compound, symmetry, theory, mean atoms-in-molecules (AIM) basin volume for Zn [Å³], mean atoms-in-molecules (AIM) basin volume for Ni [Å³], mean atoms-in-molecules (AIM) basin volume for Cr [Å³], mean atoms-in-molecules (AIM) basin volume for O [Å³]
zinc nickel chromium oxide ZnNiCr4O8, Cm, r²SCAN+U, 10.6, 11.0, 7.6, 11.6